First-principles data

Cs3Er2Br9 (R-3c); r2SCAN+rVV10; density of states effective mass for electrons 3.7 m_e; conduction-band effective DOS at room temperature 1.8e+20 cm⁻³; energy separation between the two lowest conduction bands 0.00 eV; mh 1.9 m_e; density-of-states mass md* for holes 1.7 m_e; effective density of states in the valence band at room temperature 5.4e+19 cm⁻³
CsNaNpBr₆ (P3̄1c); r2SCAN+rVV10 shifted to the HSE06 gap; long-wavelength index of refraction 1.69; ion-clamped dielectric constant 2.87; n at 589 nm 1.73; long-wavelength Δn 0.000; birefringence at a wavelength of 589 nm 0.002; reciprocal dispersive power 24
TiNb3Se6 (P6322); r²SCAN; shortest Ti–Se distance 2.59 angstrom; shortest Nb–Se distance 2.61 angstrom
C17H17BrClNO3 (P-1); r2SCAN+rVV10; valence-band separation Ev1 − Ev2 0.15 eV
Mn₂Co₄Ga₂C (I4/mmm); r²SCAN; μ0M 1.15 T; spin polarization of the density of states at the Fermi level 90 %
BaMg₂PdGa (P4/mmm); r²SCAN; μ0M 0.079 T; spin polarization of the density of states at the Fermi level 3 %
Cs₃SmEr₂S₆ (C2/m); r2SCAN+rVV10 (remark: 4f levels left out); calculated energy band gap 2.4 eV
WMnNi₂ (I4/mmm); r²SCAN; heat of formation 0.0 eV/atom